formula; symmetry; case; functional; remark; result
fluorinated m-HfO2(001) with 7.6 bridging F/nm²; -; N atom (bonded to 3 F, and to Hf of the surface) of intact adsorbed NF3, coverage 0.95 per nm²; HSE06 ΔSCF on r2SCAN+rVV10 geometries; "not checked against measurements; one of several forms of this termination; the surface is metastable, as it has a lower form; at best metastable, as a reacted form is lower; less sure, as electrons probably drifted into a level that the hole pulls down"; N 1s core-level shift with respect to N bound to 3 F atoms in gaseous NF3 -0.42 eV
wurtzite GaN; P63mc; interstitial Ag, charge +1, atom: N with 3 Ga at 1.87 to 1.95 Å and 1 Ag at 2.06 Å, 2.1 Å from the defect; HSE06 ΔSCF on r2SCAN geometries; such values missed their lab check; N 1s core-level shift (CLS) referenced to the ideal bulk crystal -0.50 eV